Computed values

Q: What does LAK on r²SCAN geometries give for a Ga atom (bonded to 4 O; to 5 O without the defect; 2.15 Å from the defect) at an O vacancy (charge +2; the missing O was bonded to 1 In, 2 Ga and 1 Zn; nearest metals Zn at 2.0 Å, In at 2.1 Å, Ga at 2.2 Å, Ga at 2.3 Å and In at 3.7 Å) in amorphous In-Ga-Zn oxide (In:Ga:Zn = 3:1:2) (remark: such values missed their lab check; a learned potential made the glass; includes a lasting rearrangement of the glass)?
A: The ⁷¹Ga quadrupolar coupling constant C_Q is -12.7 MHz.

Task: estimate the HSE06 on r²SCAN geometries result for a Ga atom (neighbours O at 1.82, 1.88 and 1.89 Å; H at 1.63 Å; nearest metal Zn at 3.16 Å; 1.63 Å from the defect) at an O vacancy holding one H (charge +1; as H on metal; the missing O was bonded to 2 Ga and 1 Zn; nearest metals Ga at 1.7 Å, Zn at 1.8 Å, Ga at 2.8 Å, Zn at 3.4 Å and Ga at 3.7 Å) in InGaZnO<sub>4</sub> in a low-density amorphous state at 5.24 g/cm³ (remark: such values missed their lab check; a learned potential made the glass; the structure isn't a minimum in HSE06; includes a lasting rearrangement of the glass).
Answer: ⁷¹Ga quadrupolar coupling constant C_Q 10.0 MHz and asymmetry parameter η of the electric field gradient tensor 0.81

Task: estimate the LAK on r²SCAN geometries result for a Ga atom (bonded to 4 O; to 5 O without the defect; 3.72 Å from the defect) at an O vacancy (charge 0; the missing O was bonded to 2 In and 2 Ga; nearest metals Ga at 1.8 Å, In at 1.8 Å, Ga at 2.2 Å, In at 2.8 Å and Ga at 3.5 Å) in amorphous oxide of In and Ga in the atomic ratio 1:2 (remark: such values missed their lab check; a learned potential made the glass; includes a lasting rearrangement of the glass).
Answer: ⁷¹Ga quadrupolar coupling constant C_Q 16.7 MHz

Task: estimate the r²SCAN with semicore states result for a Ga atom (bonded to 4 O at 1.85 to 1.89 Å) in amorphous oxide of Ga and Zn in the atomic ratio 5:1 (quenched structure 1, no defects) (remark: such values missed their lab check; a learned potential made the glass).
Answer: ⁷¹Ga quadrupolar coupling constant C_Q -15.5 MHz

Q: What does HSE06 on r²SCAN geometries give for a Ga atom (with a share of the trapped electrons; neighbours O at 1.86, 1.87 and 1.89 Å; nearest metal Ga at 2.40 Å; 2.95 Å from the defect) at interstitial H (charge -1; as a hydroxyl; nearest metals Zn at 2.6 Å, In at 2.6 Å, In at 2.7 Å, Ga at 3.0 Å and Ga at 3.1 Å) in amorphous phase of In-Ga-Zn-O with 1:3:2 cation stoichiometry (remark: such values missed their lab check; a learned potential made the glass; metals trap two of the electrons, and in HSE06 such forms are almost never as stable as charge +1)?
A: The ⁷¹Ga quadrupolar coupling constant C_Q is -17.5 MHz and the asymmetry parameter η of the electric field gradient tensor is 0.60.

Q: What does r2SCAN give for a Ga atom (bonded to 4 O; 3.49 Å from the defect) at an O vacancy holding one H (charge -1; as H on metal; the missing O was bonded to 2 Ga and 1 Zn; nearest metals Ga at 1.3 Å, Ga at 2.0 Å, Zn at 2.1 Å, Ga at 3.1 Å and Ga at 3.3 Å) in amorphous Ga-Zn oxide (Ga:Zn = 2:1) (remark: such values missed their lab check; a learned potential made the glass; metals trap two of the electrons, and in HSE06 such forms are almost never as stable as charge +1)?
A: The ⁷¹Ga quadrupolar coupling constant C_Q is -9.9 MHz and the asymmetry parameter η of the electric field gradient tensor is 0.76.

Task: estimate the r²SCAN with semicore states result for a Ga atom (bonded to 4 O at 1.82 to 1.89 Å) in amorphous phase of In-Ga-Zn-O with 5:1:6 cation stoichiometry (quenched structure 4, no defects) (remark: such values missed their lab check; a learned potential made the glass).
Answer: ⁷¹Ga quadrupolar coupling constant C_Q 9.6 MHz

Task: estimate the r2SCAN result for a Ga atom (bonded to 4 O; 3.84 Å from the defect) at an O vacancy holding one H (charge +1; as H on metal; the missing O was bonded to 3 In and 1 Zn; nearest metals In at 2.0 Å, In at 2.2 Å, Zn at 2.3 Å, In at 2.4 Å and Zn at 3.2 Å) in amorphous In-Ga-Zn oxide (In:Ga:Zn = 4:1:1) (remark: such values missed their lab check; a learned potential made the glass).
Answer: ⁷¹Ga quadrupolar coupling constant C_Q -23.8 MHz and asymmetry parameter η of the electric field gradient tensor 0.70

Task: estimate the HSE06 on r²SCAN geometries result for a Ga atom (bonded to 4 O; 3.19 Å from the defect) at an O vacancy (charge 0; the missing O was bonded to 1 In, 2 Ga and 1 Zn; nearest metals Ga at 1.6 Å, In at 1.6 Å, Zn at 1.9 Å, Ga at 3.2 Å and Ga at 3.2 Å) in amorphous phase of In-Ga-Zn-O with 1:2:1 cation stoichiometry (remark: such values missed their lab check; a learned potential made the glass; includes a lasting rearrangement of the glass).
Answer: ⁷¹Ga quadrupolar coupling constant C_Q 20.8 MHz

Task: estimate the HSE06 on r²SCAN geometries result for a Ga atom (bonded to 5 O at 1.86 to 2.13 Å) in amorphous phase of In-Ga-Zn-O with 2:3:1 cation stoichiometry (quenched structure 1, no defects) (remark: such values missed their lab check; a learned potential made the glass).
Answer: ⁷¹Ga quadrupolar coupling constant C_Q -22.1 MHz

Q: What does r2SCAN give for a Ga atom (bonded to 5 O at 1.83 to 2.21 Å) in amorphous In-Ga oxide (In:Ga = 3:1) (defect-free, quenched sample 4) (remark: such values missed their lab check; a learned potential made the glass)?
A: The ⁷¹Ga quadrupolar coupling constant C_Q is -19.2 MHz and the asymmetry parameter η of the electric field gradient tensor is 0.39.

Q: What does r2SCAN give for a Ga atom (bonded to 4 O; 3.86 Å from the defect) at an O vacancy (charge +2; the missing O was bonded to 1 In and 3 Zn; nearest metals Zn at 1.9 Å, Zn at 2.1 Å, In at 2.2 Å, Zn at 2.5 Å and Zn at 3.6 Å) in amorphous phase of In-Ga-Zn-O with 1:1:4 cation stoichiometry (remark: such values missed their lab check; a learned potential made the glass)?
A: The ⁷¹Ga quadrupolar coupling constant C_Q is -18.7 MHz and the asymmetry parameter η of the electric field gradient tensor is 0.44.

Q: What does r2SCAN give for a Ga atom (bonded to 4 O at 1.82 to 1.89 Å) (the higher in coupling of 2 such) in amorphous Ga<sub>2</sub>O<sub>3</sub> (quenched structure 3, no defects) (remark: such values missed their lab check; a learned potential made the glass)?
A: The ⁷¹Ga quadrupolar coupling constant C_Q is 24.2 MHz and the asymmetry parameter η of the electric field gradient tensor is 0.60.

Q: What does r2SCAN give for a Ga atom (bonded to 4 O; 3.48 Å from the defect) at interstitial H (charge -1; as H on metal; nearest metals Ga at 1.6 Å, In at 2.7 Å, Zn at 2.8 Å, In at 3.1 Å and Ga at 3.5 Å) in amorphous phase of In-Ga-Zn-O with 2:2:1 cation stoichiometry (remark: such values missed their lab check; a learned potential made the glass; usually not the lowest form at this charge; includes a lasting rearrangement of the glass)?
A: The ⁷¹Ga quadrupolar coupling constant C_Q is 21.3 MHz and the asymmetry parameter η of the electric field gradient tensor is 0.57.

Q: What does HSE06 on r²SCAN geometries give for a Ga atom (bonded to 4 O; 2.91 Å from the defect) at an O vacancy holding two H (charge 0; as two H on metals; the missing O was bonded to 3 In and 1 Ga; nearest metals Ga at 1.9 Å, In at 2.2 Å, In at 2.3 Å, In at 2.5 Å and In at 3.4 Å) in amorphous oxide of In and Ga in the atomic ratio 2:1 (remark: such values missed their lab check; a learned potential made the glass)?
A: The ⁷¹Ga quadrupolar coupling constant C_Q is 19.8 MHz.

Task: estimate the r2SCAN result for a Ga atom (bonded to 4 O; 3.88 Å from the defect) at an O vacancy (charge +2; the missing O was bonded to 2 In and 1 Ga; nearest metals In at 2.2 Å, Ga at 2.9 Å, Zn at 3.2 Å, In at 3.4 Å and Ga at 3.8 Å) in amorphous In-Ga-Zn oxide (In:Ga:Zn = 2:1:1) (remark: such values missed their lab check; a learned potential made the glass).
Answer: ⁷¹Ga quadrupolar coupling constant C_Q 25.1 MHz and asymmetry parameter η of the electric field gradient tensor 0.89

Q: What does r2SCAN give for a Ga atom (bonded to 4 O at 1.84 to 1.88 Å) in amorphous phase of In-Ga-Zn-O with 4:2:3 cation stoichiometry (quenched structure 2, no defects) (remark: such values missed their lab check; a learned potential made the glass)?
A: The ⁷¹Ga quadrupolar coupling constant C_Q is -8.4 MHz and the asymmetry parameter η of the electric field gradient tensor is 0.89.

Q: What does r2SCAN give for a Ga atom (bonded to 4 O; 2.73 Å from the defect) (the lower in coupling of 2 such) at an O vacancy holding two H (charge +2; as one H on metal and a hydroxyl; the missing O was bonded to 1 Ga and 3 Zn; nearest metals Ga at 1.7 Å, Zn at 2.0 Å, Zn at 2.1 Å, Zn at 2.4 Å and Ga at 3.3 Å) in amorphous In-Ga-Zn oxide (In:Ga:Zn = 1:3:6) (remark: such values missed their lab check; a learned potential made the glass; includes a lasting rearrangement of the glass; the sign means little, as η is near 1)?
A: The ⁷¹Ga quadrupolar coupling constant C_Q is 10.9 MHz and the asymmetry parameter η of the electric field gradient tensor is 0.91.

Task: estimate the LAK on r²SCAN geometries result for a Ga atom (bonded to 4 O; 3.54 Å from the defect) at an O vacancy holding two H (charge +2; as one H on metal and a hydroxyl; the missing O was bonded to 3 Ga; nearest metals Ga at 2.0 Å, Ga at 2.2 Å, Ga at 2.6 Å, Ga at 3.2 Å and Ga at 3.4 Å) in amorphous In-Ga oxide (In:Ga = 1:5) (remark: such values missed their lab check; a learned potential made the glass).
Answer: ⁷¹Ga quadrupolar coupling constant C_Q 14.1 MHz

Q: What does HSE06 on r²SCAN geometries give for a Ga atom (bonded to 4 O and 1 H; to 4 O without the defect; 1.66 Å from the defect) at interstitial H (charge -1; as H on metal; nearest metals Ga at 1.6 Å, Ga at 1.7 Å, Ga at 2.9 Å, Ga at 3.1 Å and Ga at 3.2 Å) in amorphous phase of In-Ga-Zn-O with 1:4:1 cation stoichiometry (remark: such values missed their lab check; a learned potential made the glass; usually not the lowest form at this charge)?
A: The ⁷¹Ga quadrupolar coupling constant C_Q is 16.4 MHz.

Q: What does HSE06 on r²SCAN geometries give for a Ga atom (bonded to 5 O; 3.55 Å from the defect) at an O vacancy holding one H (charge +1; as H on metal; the missing O was bonded to 1 In, 1 Ga and 1 Zn; nearest metals Ga at 1.8 Å, Zn at 1.9 Å, In at 2.2 Å, In at 3.5 Å and Ga at 3.5 Å) in amorphous phase of In-Ga-Zn-O with 2:1:2 cation stoichiometry (remark: such values missed their lab check; a learned potential made the glass)?
A: The ⁷¹Ga quadrupolar coupling constant C_Q is 16.4 MHz.

Task: estimate the LAK on r²SCAN geometries result for a Ga atom (bonded to 4 O at 1.78 to 1.89 Å) in amorphous oxide of Ga and Zn in the atomic ratio 1:1 (quenched structure 1, no defects) (remark: such values missed their lab check; a learned potential made the glass).
Answer: ⁷¹Ga quadrupolar coupling constant C_Q -20.6 MHz